According to transition-state theory on HSE06-D3(BJ)//r²SCAN+rVV10, the reaction O-[C6H15Si]* + HfCl4 → O-HfCl3* + [C6H15Si]Cl at a full inhibitor layer of butyl(dimethylamino)dimethylsilane (bound by SiMe2(nBu)(NMe2) + H* → SiC6H15* + C2H7N; 2.5 per nm²) on non-crystalline HfO2 with 6.7 surface OH groups per square nanometer (1.19 nm² surface unit cell, gas-phase pressure of 10 Pa) (remark: not checked against measurements; one patch of a glass that a learned potential made; with estimated vibrations) has a log10 of the net rate per site in s⁻¹, ignoring competing reactions (150 °C) of -19.2, a log10 of the net rate per site in s⁻¹, ignoring competing reactions (250 °C) of -16.0 and a log10 of the net rate per site in s⁻¹, ignoring competing reactions (350 °C) of -13.7.
According to rev-vdW-DF2//r²SCAN+rVV10, the reaction Co(CO)3(NO) → Co(CO)2(NO)* + CO* at a full inhibitor layer of butanethiol (bound by BuSH → C4H9S* + ½ H2; 6.1 per nm²) on bare Cu(111) slab (in-plane cell area 1.48 nm²) (remark: not checked against measurements; from a constrained structure, not a true saddle; the inhibitors move aside, over an unknown barrier) has a transition-state energy (relative to the separated reactants) of 3.60 eV, an activation barrier (from the adsorbed state) of 3.90 eV and a shift of the transition-state energy by the inhibitor (inhibited less uninhibited surface, each at its best site) of 4.02 eV.
At the transition-state theory on optB88-vdW//r²SCAN+rVV10 level, bis(ethylcyclopentadienyl)ruthenium adsorbed on a full inhibitor layer of CF3C2H4SH (bound by CF3C2H4SH → C3H4SF3* + ½ H2; 5.7 per nm²) on bare Ru(0001) slab (1.57 nm² surface unit cell, gas-phase pressure of 10 Pa) (remark: not checked against measurements; with estimated vibrations) shows a log10 of the equilibrium fractional coverage by the intact molecule, ignoring reactions (250 °C) of -8.0.
At the transition-state theory on optB88-vdW//r²SCAN+rVV10 level, Mo(CO)6 adsorbed on a full inhibitor layer of trimethoxy(phenyl)silane (bound by SiPh(OMe)3 → SiC8H11O2* + CH3O*; 1.1 per nm²) on bare TiN(100) (1.78 nm² cell, gas at 10 Pa) (remark: not checked against measurements; with estimated vibrations) shows a log10 of the equilibrium fractional coverage by the intact molecule, ignoring reactions (250 °C) of -3.6.
According to rev-vdW-DF2//r²SCAN+rVV10, the reaction [C3H2N2]H* + Hf(NMe2)4 → [C3H2N2]Hf(NMe2)3* + HNMe2 (Hf(NMe2)4 = tetrakis(dimethylamido)hafnium) at a full inhibitor layer of imidazole (bound by imidazole → C3H3N2* + ½ H2; 6.1 per nm²) on bare W(110) slab (in-plane cell area 1.48 nm²) (remark: not checked against measurements) has a transition-state energy (relative to the separated reactants) of 0.88 eV, an activation barrier (from the adsorbed state) of 1.47 eV, a reaction energy (from the separated reactants to the adsorbed products) of 0.87 eV and a reaction energy (from the separated reactants to the separated products) of 0.57 eV.
At the transition-state theory on optB88-vdW//r²SCAN+rVV10 level, the reaction [C7H5O2]* + Ru(tmm)(CO)3 → [C7H5O2]Ru(tmm)(CO)2* + CO (Ru(tmm)(CO)3 = tricarbonyl(trimethylenemethane)ruthenium) at a full inhibitor layer of benzoic acid (bound by PhCOOH + OH* → C7H5O2* + H2O; 3.4 per nm²) on non-crystalline SiO2 with 4.1 surface OH groups per square nanometer (1.45 nm² surface unit cell, gas-phase pressure of 10 Pa) (remark: not checked against measurements; one patch of a glass that a learned potential made; the slab has a lower form; with estimated vibrations) shows a Arrhenius activation energy of the reaction from the adsorbed state (250 °C) of 1.84 eV, a log10 of the rate constant of the reaction from the adsorbed state in s⁻¹ (250 °C) of -5.8, a log10 of the reverse rate constant in s⁻¹ (250 °C) of 8.5, a log10 of the rate constant of desorption of the gaseous product in s⁻¹ (250 °C) of 13.0 and a log10 of the reaction probability per collision (250 °C) of -16.8.
At the transition-state theory on HSE06-D3(BJ)//r²SCAN+rVV10 level, the reaction Ru(acac)2(CO)2 → Ru(acac)(CO)2* + acac* (opening one of the surface's Si-Si bonds; Ru(acac)2(CO)2 = bis(acetylacetonato)dicarbonylruthenium) on Si(100)-(2×1), with one H on each dimer atom (2.36 nm² cell, gas at 10 Pa) (remark: r2SCAN+rVV10 missed its lab check on sticking probabilities; a higher saddle may lie on the way; a lower path may exist; the saddle may be that of another motion; with estimated vibrations) shows a log10 of the rate constant of the reaction from the adsorbed state in s⁻¹ (250 °C) of -2.8.
At the transition-state theory on rev-vdW-DF2//r²SCAN+rVV10 level, MoO2Cl2 adsorbed on a full inhibitor layer of pyridine (bound by pyridine → C5H4N* + H*; 2.0 per nm²) on Mo native oxide, modeled as a-MoO3 with 4.1 OH/nm² (in-plane cell area 1.46 nm²) (remark: not checked against measurements; a structure isn't fully relaxed; its electronic state is in doubt; one patch of a glass that a learned potential made; with estimated vibrations) shows a Arrhenius activation energy of molecular desorption (400 °C) of 1.58 eV, a log10 of the rate constant of molecular desorption in s⁻¹ (250 °C) of 2.4, a log10 of the rate constant of molecular desorption in s⁻¹ (400 °C) of 5.8 and a log10 of the rate constant of molecular desorption in s⁻¹ (550 °C) of 8.0.